{"formula": "monolayer HfSe2 on a polar monolayer of CuBiP2Se6", "case": "√3×√3 on 1×1 cells, rotated by 30°, the polar layer strained to fit, the polar layer's dipole towards HfSe2, which lies on its side with the Cu", "xc": "HSE06 on r2SCAN+rVV10 geometries", "remark": "not checked against measurements", "VB offset (positive when the HfSe2 edge lies above the polar layer's) [eV]": -0.091, "HfSe2 VBM vs. vacuum below the polar layer [eV]": -6.342, "conduction band edge difference (HfSe2 minus polar layer) [eV]": -1.077, "vacuum-aligned CBM of HfSe2 (vacuum reference below the polar layer) [eV]": -5.060}